Simulation summary

Task: estimate the LAK + Boltzmann transport with a constant mean free path result for CoZn13 [C2/m] (r2SCAN-relaxed structure, c < b < a) (remark: not checked against measurements).
Answer: transverse orbital magnetoresistance Δρ/ρ (averaged over three axes, with field times mean free path at 100 T nm) 2.5 %, transverse orbital magnetoresistance Δρ/ρ (averaged over three axes, with field times mean free path at 1000 T nm) 48 %, longitudinal orbital magnetoresistance Δρ/ρ (averaged over three axes, with field times mean free path at 100 T nm) 1.1 % and longitudinal orbital magnetoresistance Δρ/ρ (averaged over three axes, with field times mean free path at 1000 T nm) 20 %

Task: estimate the rev-vdW-DF2//r²SCAN+rVV10 result for the reaction Hf(OiPr)4 → C12H27HfO4* + H* (by C-H scission; Hf(OiPr)4 = tetraisopropoxohafnium) at a full inhibitor layer of acetylacetone (enol) (bound by Hacac → C5H7O2* + ½ H2; 2.7 per nm²) on bare W(110) slab (simulation cell cross-section 1.48 nm²) (remark: not checked against measurements).
Answer: transition-state energy (relative to the separated reactants) 1.53 eV, activation barrier (from the adsorbed state) 2.28 eV, shift of the transition-state energy by the inhibitor (inhibited less uninhibited surface, each at its best site) 4.30 eV and reaction energy (from the separated reactants to the adsorbed products) 0.84 eV

Task: estimate the HSE06 ΔSCF on r²SCAN+rVV10 geometries result for a surface O atom (bonded to Zn and 2 In, and to Mg of the adsorbate; 1.8 Å below the adsorbate-free surface's top heavy atom) beside reacted MgCp2 (split into C5H5Mg (on O and Zn) and C5H5 (on In)) on bare amorphous InGaZnO4 substrate (surface coverage 0.86 nm⁻²) (remark: its lab check passed, but had no case like this; one small patch, and a learned potential made the glass; other products may be lower).
Answer: core-level O 1s binding energy (from the vacuum level of the adsorbate-free surface, calibrated to one measured line) 535.81 eV and core-level O 1s binding-energy shift (relative to the substrate's own line) -0.23 eV

Q: What does r²SCAN give for an O atom (bonded to 4 Ga; 3.46 Å from the defect) at an O vacancy holding two H (charge +2; as one H on metal and a hydroxyl; the missing O was bonded to 3 Ga; nearest metals Ga at 1.6 Å, Ga at 2.0 Å, Ga at 2.3 Å, Zn at 3.1 Å and Ga at 3.2 Å) in amorphous Ga-Zn oxide (Ga:Zn = 2:1) (remark: not checked against measurements; a learned potential made the glass; without the cell's charged background, about 0.2 eV higher per unit of positive charge; with the core hole its sign may differ)?
A: The initial-state O 1s binding-energy shift (relative to its element's mean in the defect-free film) is 0.89 eV and the initial-state O 1s binding-energy shift (relative to the same atom without the defect) is 0.40 eV.

Task: estimate the ωB97M-V with measured sublimation enthalpies result for the reaction Ru(dmpd)2(g) + 39 O3(g) → Ru(s) + 14 CO2(g) + 39 O2(g) + 11 H2O(g) (dmpd: 2,4-dimethylpentadienyl) (remark: this method missed its lab check).
Answer: reaction enthalpy at 298 K -158.53 eV

Q: What does HSE06 ΔSCF on r²SCAN+rVV10 geometries give for an O atom (in C4H10AlO; bonded to C and Al, and to Al of the surface) of reacted AlMe2(OiPr) (split into C4H10AlO (on Al and O) and CH3 (on Al)) on bare, unpassivated (0001) surface of the α polymorph of Al2O3 (surface coverage 0.73 nm⁻²) (remark: not checked against measurements; other products may be lower)?
A: The core-level O 1s binding-energy shift (relative to O bonded to C and Al in gaseous AlMe2(OiPr)) is 0.77 eV.

Task: estimate the BEEF-vdW on rescaled rev-vdW-DF2 geometries result for O in place of one Ni atom 0.5 Å below the Ni/Si-terminated NiSi(111) surface (axes b < a < c, O relaxes off the site) (remark: the same calculation in rev-vdW-DF2 missed its lab check on pure metals; reference state: a whole plane shifted sideways, so it may depend on the slab's size).
Answer: segregation energy (from the like site 4.0 Å deep, negative if this site is favored) -1.95 eV

Task: estimate the r²SCAN with HSE06 band edges result for hafnium-site tantalum (Ta_Hf) in HfZrO4 [P21] (ordered alloy) (remark: this method missed its lab check).
Answer: highest stable charge 1 e and lowest stable charge -3 e

Q: What does DD-r²SCAN give for zirconium-site calcium (Ca_Zr) in monoclinic ZrO2 [P21/c] (most stable configuration of each charge state) (remark: a doubtful state; not checked against measurements)?
A: The lowest principal value of the elastic dipole (positive if it expands the crystal) (charge 0) is -0.4 eV, the middle principal value of the elastic dipole (positive if it expands the crystal) (charge 0) is 8.7 eV and the highest principal value of the elastic dipole (positive if it expands the crystal) (charge 0) is 16.6 eV.

Q: What does RPBE//rev-vdW-DF2 give for Mo(CH3NCH2)(a) → Mo(a) + CH3NCH2(a) on the (111) face of molybdenum?
A: The activation barrier from the adsorbed reactant is 0.52 eV.

Task: estimate the r²SCAN result for V_N defect in the interface region of Al2O3 on Al0.25Ga0.75N(0001) (1.5 Å into the Al0.25Ga0.75N from interface 1, the Ga face, (0001), of Al0.25Ga0.75N against Al2O3, at a site bonded to 1 Al + 3 Ga, Fermi level at the VBM of Al0.25Ga0.75N, against N2 molecules) (remark: one site in one model; the defect moves or rebonds away from this site; not checked against measurements).
Answer: formation energy (charge +1) 1.05 eV

Q: What does ωB97M-V/SMD//B3LYP-D4 give for the reaction of H3O⁺(aq) with the SiO2 model cluster Si(OH)F2-OSiH3 that hydrolyzes the Si–O bond (3 additional explicit water molecules, 1 M etchant, associative mechanism) (remark: this method missed its lab check; probably too high, as the hydronium must stay beside the bond)?
A: The Gibbs energy of the fourth transition state relative to the separated reactants (Si-O breaks and H transfer, 25 °C) is 70.6 kJ/mol and the Gibbs energy of the product complex relative to the separated reactants (25 °C) is 52.9 kJ/mol.

Q: What does r²SCAN+rVV10 give for pyridine adsorbed on TiN(111), with a full layer of O in the places of the next N (1.08 intact molecules per nm²) (remark: an idealized termination; a bond of the surface opens)?
A: The deformation energy of the surface is 1.38 eV, the deformation energy of the adsorbate is 0.05 eV, the interaction energy of the deformed adsorbate and surface is -2.33 eV and the nonlocal dispersion term of the adsorption energy is -0.19 eV.

Task: estimate the PBE0-D3(BJ)//ωB97X-D3(BJ) result for the gas-phase ion-pair formation e⁻ + MoF3Cl2 → MoF3Cl⁺ + Cl⁻ + e⁻ (remark: not checked against measurements).
Answer: thermochemical threshold energy at 0 K 8.22 eV

Q: What does DD-PBE0 on HSE06 geometries give for an oxygen-on-nitrogen antisite defect (O_N) in sinoite (Si2N2O) (charge -2, spin 1/2, about C1 symmetry, nucleus: O with 2 Si at 1.60 to 1.66 Å, 1.66 Å from the atom with the most spin) (remark: this charge is never the stable one)?
A: The isotropic ¹⁷O hyperfine coupling a is -28.8 MHz, the axial ¹⁷O hyperfine coupling b (A∥ = a + 2b) is -4.19 MHz, the quadrupole coupling eQVzz/h of ¹⁷O is -4.99 MHz and the net spin on the atom (in its Voronoi cell) is 0.033 electrons.

Q: What does HSE06 ΔSCF on r²SCAN geometries give for an O atom (neighbours Ga at 1.85 Å (which has 4 O), Ga at 1.86 Å (4 O), In at 2.30 Å (6 O); 2.38 Å from the defect) at an O vacancy (charge 0; the missing O was bonded to 1 In and 3 Ga; nearest metals Ga at 1.4 Å, Ga at 1.5 Å, Ga at 2.4 Å, In at 2.4 Å and Ga at 3.2 Å) in amorphous In-Ga-Zn oxide (In:Ga:Zn = 1:3:2) (remark: not checked against measurements; a learned potential made the glass)?
A: The core-level O 1s binding-energy shift (relative to its element's mean in the defect-free film) is 0.67 eV.

Task: estimate the GGA-PBEsol result for Ti at the Σ11 [1-10] symmetric tilt grain boundary with (113) boundary plane in fcc Ir (number of solute atoms per unit GB area = 1.17 nm⁻²) (remark: the same calculation in r2SCAN missed its lab check; the solute's site lies off the boundary plane).
Answer: segregation energy from its most stable site in bulk Ir (negative if bound) (most stable site) 0.00 eV

Task: estimate the RPBE + Boltzmann transport result for Sc2RuIn [P4/mmm] (remark: the same calculation in r2SCAN missed its lab check).
Answer: electron mean free path at 295 K, as ρλ over the phonon-limited resistivity (along a) 12.3 nm, electron mean free path at 295 K, as ρλ over the phonon-limited resistivity (along c) 12.7 nm, current-weighted electron mean free path at 295 K (along a) 13.4 nm and current-weighted electron mean free path at 295 K (along c) 13.0 nm

Task: estimate the r²SCAN+rVV10 result for the reaction Si-OH + NH3 → Si-NH2 + H2O of one molecule with one Si-OH bond in amorphous SiO2 with one OH group per six Si atoms (Si36O75H6 model) (at one typical 1.61 Å bond of the attacked SiO4 unit, leaving O attached to 1 H and 1 Si, its other bond at 123° to this one) (remark: not checked against measurements; the glass is a bond-switching model).
Answer: energy of the molecule beside the bond before it reacts (relative to the free gas and the empty glass) -0.58 eV

Task: estimate the a mean-field microkinetic model on rev-vdW-DF2 (worse than guessing on published processes) result for the RhCl3/H2O thermal ALD process for Rh on Rh(111) (doses: 10 Pa for 2 s then 100 Pa for 10 s, with 5 s purges) (remark: this model missed its lab check; no growth of Rh; that may be false, as this functional puts deposition too far uphill; growth may be false, as a reactant would probably just condense).
Answer: net Rh growth per cycle (100 °C) 0.00 atoms/nm² and net Rh growth per cycle (200 °C) 0.036 atoms/nm²

Q: What does optB88-vdW//rev-vdW-DF2 give for the reaction Ni(iPr-amd)2* → Ni(CH3CH(CH2)NC(CH3)NCH(CH3)CH3)(iPr-amd)* + H* on Al/Ni-terminated NiAl(110) precovered with 2.4 CH3 per nm² (1.64 nm² cell, iPr-amd: N,N'-diisopropylacetamidinate) (remark: the same calculation in rev-vdW-DF2 missed its lab check on clean surfaces' barriers; the clean surface was searched harder than the layer; it binds differently on the clean surface)?
A: The energy of the transition state less that on the clean surface, both relative to the gas is 0.68 eV.

Q: What does PBE0-D3(BJ)//ωB97X-D3(BJ) give for the gas-phase dissociation POCl2 → POCl + Cl (remark: not checked against measurements)?
A: The bond dissociation energy at 0 K is 1.87 eV.

Q: What does ωB97M-V/C-PCM//B3LYP-D4 give for the reaction H2O2 + Si2H6 → H2O + SiH2(OH)(SiH3) in aqueous solution (undissociated solutes at 1 mol L⁻¹ in pure water, no explicit solvent molecules) (remark: checked against only a few measurements)?
A: The Gibbs energy of reaction at 25 °C is -403.6 kJ/mol.

Task: estimate the ωB97X-D3(BJ) result for an intermediate of the gas-phase ligand exchange Ir(acac)(CO)2 + Al(CH3)2Cl → IrCl(CO)2 + Al(acac)(CH3)2 (singlet, with both the old and the new bonds; acac: acetylacetonate).
Answer: Al-O distance (bond that the reaction forms) 1.83 Å and Al-O Mayer bond order (bond that the reaction forms) 0.74

Task: estimate the LAK on r²SCAN geometries result for an O atom (bonded to 2 In, 1 Ga and 1 Zn; 3.40 Å from the defect) at interstitial H (charge +1; as a hydroxyl; nearest metals Zn at 2.4 Å, Zn at 2.5 Å, In at 2.5 Å, Zn at 2.5 Å and Ga at 2.6 Å) in amorphous phase of In-Ga-Zn-O with 5:1:6 cation stoichiometry (remark: such values missed their lab check; a learned potential made the glass).
Answer: quadrupole coupling C_Q of ¹⁷O 2.54 MHz

Task: estimate the r²SCAN-D4//ωB97X-D3(BJ) result for the gas-phase dissociation HfOF → HfO + F (remark: not checked against measurements).
Answer: bond dissociation energy at 0 K 6.33 eV

Task: estimate the PBEsol at r²SCAN's lattice result for B on Si's site next to interstitial F in 4H-SiC [P63mc] (4H polytype, charge 0, Cs symmetry) (remark: the structure may be metastable in r2SCAN).
Answer: bond length F-C (at the defect) 1.480 Å and bond length B-F (at the defect) 1.534 Å

Q: What does r²SCAN give for La-doped monoclinic ZrO2 (P21/c) with La on 12.5% of cation sites and charge-compensating vacancies on 3.12% of O sites (cell and ions relaxed to zero stress, single Zr28La4O62 SQS cell)?
A: The mean static permittivity (at fixed strain) is 21.5, the lowest principal static permittivity (at fixed strain) is 18.5, the middle principal static permittivity (at fixed strain) is 22.1 and the highest principal static permittivity (at fixed strain) is 24.0.

Q: What does HSE06 on r²SCAN+rVV10 geometries give for antipolar orthorhombic Pbca Hf0.25Zr0.75O2 with a germanium cation fraction of 6.25% (cell and ions relaxed to zero stress, single Zr23Hf7Ge2O64 SQS cell) (remark: not checked against measurements)?
A: The theoretical band gap (counting any defect levels) is 5.04 eV.

Q: What does ωB97M-V//PBE0-D3(BJ) give for the gas-phase reaction Zn(OH)2 → Zn(OH) + OH (remark: not checked against measurements)?
A: The bond dissociation enthalpy at 298 K is 410.1 kJ/mol, the Gibbs energy of reaction at 298 K and 1 bar is 367 kJ/mol, the Gibbs energy of reaction at 500 K and 1 bar is 337 kJ/mol and the Gibbs energy of reaction at 700 K and 1 bar is 308 kJ/mol.

Task: estimate the binary-encounter-Bethe (BEB) theory on Hartree-Fock orbitals with an ωB97M-V threshold result for gaseous CBr3 (name: tribromomethyl radical) (remark: not checked against measurements).
Answer: peak total electron-impact ionization cross section 13.2 Å² and electron energy at the peak of the ionization cross section 64 eV

Q: What does r²SCAN+rVV10 give for a polar o-phase (Pca21) HfO2 (011) film with 8 layers of metal ions and vacuum on both sides (polar axis along c, under +3% biaxial strain, 1 OH⁻ adsorbed on the positive surface and 1 H⁺ on the negative surface per 39 Å² cell) (remark: not checked against measurements)?
A: The effective coordination number in cation layer 7 (counted from the polarization's positive face) is 6.6 and the effective coordination number in cation layer 8 (counted from the polarization's positive face) is 5.2.